DFT results

Crystal  Space group  System  Theory  Work function φ [eV]
antiperovskite Y3SnC (310)  -  -  r²SCAN  2.9
Tm3InN (111)  Pm-3m, no. 221  -  r²SCAN  4.0
Nb4NiGe (100)  P4/mcc, no. 124  spin polarization neglected  r²SCAN  4.2
CsCl-type HfRh (211)  -  -  r²SCAN  3.8
Mo4Ru (01-18)  R-3m, no. 166  -  r²SCAN  4.4
Ca3Ni4Si4 (110)  I-43m, no. 217  spin polarization neglected  r²SCAN  2.9
VNi5Cu2  I4/mmm  (116) surface, no spin  r²SCAN  4.8
Ba3O2Br (100)  P21/m, no. 11  -  r²SCAN  2.7
Fe3B4 (112)  Immm, no. 71  -  r²SCAN  4.9
Ti6ON2 (110)  P42/mnm, no. 136  -  r²SCAN  3.6
Ge3SbTe6 (10-1)  P21/m, no. 11  -  r2SCAN+rVV10  4.5
Zr2CuSi4 (010)  Cmcm, no. 63  -  r2SCAN+rVV10  4.2
La2Pt4Al3 (041)  Cmce, no. 64  -  r²SCAN  3.5
Ho5SiSe5 (001)  C2/m, no. 12  -  r²SCAN  4.1
indium monobismuthide (311)  Fm-3m, no. 225  -  r2SCAN+rVV10  4.2
VCrB4 (10-12)  P6/mmm, no. 191  -  r²SCAN  4.8
YHf3N4 (01-18)  R-3m, no. 166  -  r²SCAN  1.9
W2O3I4 (100)  C2/m, no. 12  -  r2SCAN+D4  5.1
Zr5Te6 (10-10)  P-3m1, no. 164  -  GGA-PBEsol  4.2
YAl2Ge2  P-3m1  (0001) surface  r²SCAN  4.1
In4As3S  I-42m  (102) surface  r2SCAN+rVV10  4.1
AlSb2Te (102)  P4/mmm, no. 123  -  r2SCAN+rVV10  4.2
Ta5W2 (110)  I4/mmm, no. 139  -  r²SCAN  4.8
Zr4Ru (110)  I4/m, no. 87  -  r²SCAN  3.6
Mn7Pt9 (111)  I4/mmm, no. 139  -  r²SCAN  4.9
Th5GeSe4 (010)  Immm, no. 71  -  r²SCAN  2.9
HfZr (11-23)  P-6m2, no. 187  -  r²SCAN  3.6
RbPb2Sn2  I4/mmm  (100) surface  r2SCAN+rVV10  3.5
Ta2Ru (105)  I4/mmm, no. 139  -  r²SCAN  4.0
ScNi2Ge (110)  Fm-3m, no. 225  spin polarization neglected  r²SCAN  3.6
ScNi4P3 (001)  Pnma, no. 62  -  r²SCAN  4.7
AgPb4 (010)  Ccce, no. 68  -  r²SCAN  3.7